With r2SCAN, we obtain for CaB2O4 (I-4) a strongest IR peak position (770–1250 cm⁻¹) of 847 cm^-1, an integrated molar absorption coefficient of the strongest IR line from 770 to 1250 cm⁻¹ of 1787 km/mol per formula unit and a ΣI_IR/V (770–1250 cm⁻¹) of 64.53 km/mol per Å³. With r2SCAN, we obtain for NaSc(SO4)2 (C2/m) a strongest IR peak position (770–1250 cm⁻¹) of 1013 cm^-1, an intensity of the strongest IR band in the 770–1250 cm⁻¹ region relative to the total IR intensity at all frequencies of 27 %, an integrated molar absorption coefficient of the strongest IR line from 770 to 1250 cm⁻¹ of 2621 km/mol per formula unit and a ΣI_IR/V (770–1250 cm⁻¹) of 43.18 km/mol per Å³. With r2SCAN, we obtain for Li2Si3B2O10 (I-42d) a strongest IR peak position (770–1250 cm⁻¹) of 944 cm^-1, an intensity of the strongest IR band in the 770–1250 cm⁻¹ region relative to the total IR intensity at all frequencies of 23 %, an integrated molar absorption coefficient of the strongest IR line from 770 to 1250 cm⁻¹ of 3219 km/mol per formula unit and a ΣI_IR/V (770–1250 cm⁻¹) of 63.45 km/mol per Å³. Calculations on CaSn(BO3)2 (R-3) with r2SCAN yield a strongest IR peak position (770–1250 cm⁻¹) of 1241 cm^-1, an integrated molar absorption coefficient of the strongest IR line from 770 to 1250 cm⁻¹ of 5431 km/mol per formula unit and a ΣI_IR/V (770–1250 cm⁻¹) of 49.46 km/mol per Å³. With r2SCAN, we obtain for SiP2O7 (P63/m) a strongest IR peak position (770–1250 cm⁻¹) of 1144 cm^-1, an intensity of the strongest IR band in the 770–1250 cm⁻¹ region relative to the total IR intensity at all frequencies of 35 %, an integrated molar absorption coefficient of the strongest IR line from 770 to 1250 cm⁻¹ of 3455 km/mol per formula unit and a ΣI_IR/V (770–1250 cm⁻¹) of 48.59 km/mol per Å³. Calculations on CsScMo2O8 (P-3m1) with r2SCAN yield a strongest IR peak position (770–1250 cm⁻¹) of 798 cm^-1, an intensity of the strongest IR band in the 770–1250 cm⁻¹ region relative to the total IR intensity at all frequencies of 58 %, an integrated molar absorption coefficient of the strongest IR line from 770 to 1250 cm⁻¹ of 6638 km/mol per formula unit and a ΣI_IR/V (770–1250 cm⁻¹) of 35.64 km/mol per Å³. Calculations on α-spodumene (LiAlSi2O6) with r2SCAN (remark: with a line 88% as strong at 870 cm⁻¹) yield a strongest IR peak position (770–1250 cm⁻¹) of 1023 cm^-1. With r2SCAN, we obtain for K2BeSi4O10 (P21/c) (remark: with a line 82% as strong at 926 cm⁻¹) a strongest IR peak position (770–1250 cm⁻¹) of 972 cm^-1. Calculations on ScAl(BO3)2 (R-3) with r2SCAN yield a strongest IR peak position (770–1250 cm⁻¹) of 1243 cm^-1, an intensity of the strongest IR band in the 770–1250 cm⁻¹ region relative to the total IR intensity at all frequencies of 49 %, an integrated molar absorption coefficient of the strongest IR line from 770 to 1250 cm⁻¹ of 4898 km/mol per formula unit and a ΣI_IR/V (770–1250 cm⁻¹) of 54.96 km/mol per Å³. With r2SCAN, we obtain for CaB2O3F2 (P31m) a strongest IR peak position (770–1250 cm⁻¹) of 1029 cm^-1, an integrated molar absorption coefficient of the strongest IR line from 770 to 1250 cm⁻¹ of 3071 km/mol per formula unit and a ΣI_IR/V (770–1250 cm⁻¹) of 62.98 km/mol per Å³. With LDA, we obtain for BiSiB3O8 (P21/c) (window: 770 1250) (remark: with a line 89% as strong at 907 cm⁻¹) a strongest IR peak position (770–1250 cm⁻¹) of 863 cm^-1. With PBEsol, we obtain for LiBO2 (I-42d) (window: 770 1250) a strongest IR peak position (770–1250 cm⁻¹) of 863 cm^-1, an integrated molar absorption coefficient of the strongest IR line from 770 to 1250 cm⁻¹ of 983 km/mol per formula unit, a ΣI_IR/V (770–1250 cm⁻¹) of 83.08 km/mol per Å³, an intensity of the strongest IR band in the 770–1250 cm⁻¹ region relative to the total IR intensity at all frequencies of 30 % and a maximum zone-center phonon frequency without the nonanalytic correction of 958 cm^-1. Calculations on zircon-type ScPO4 with r2SCAN yield a strongest IR peak position (770–1250 cm⁻¹) of 987 cm^-1, an intensity of the strongest IR band in the 770–1250 cm⁻¹ region relative to the total IR intensity at all frequencies of 39 %, an integrated molar absorption coefficient of the strongest IR line from 770 to 1250 cm⁻¹ of 2285 km/mol per formula unit and a ΣI_IR/V (770–1250 cm⁻¹) of 54.96 km/mol per Å³. With r2SCAN, we obtain for YSiB3O8 (P21/c) (remark: with a line 89% as strong at 853 cm⁻¹) a strongest IR peak position (770–1250 cm⁻¹) of 968 cm^-1.